Calculated properties

Crystal	Case	Functional	Remark	O 1s core-electron binding energy (CEBE) from the adsorbate-free substrate's vacuum level on a scale anchored to one measured line [eV]	O 1s relative binding energy (substrate line set to zero) [eV]
silanol-terminated SiO2 (α-cristobalite, (101) face) with 4.9 single ≡Si–OH sites per nm²	surface O atom (bonded to Si, and to Hf of the adsorbate; 0.3 Å below the adsorbate-free surface's top heavy atom) beside the adsorbed product of the step O-Hf(NEtMe)3* → O-Hf(NEtMe)(NMeCHMe)* + HNEtMe (earlier: Hf(NEtMe)4 binds at O-H and loses NEtMe as HNEtMe), adsorption density 0.61 nm⁻²	PBEsol ΔSCF on r2SCAN+rVV10 geometries	its lab check passed, but had no case like this; the product may have lower forms	536.34	-1.60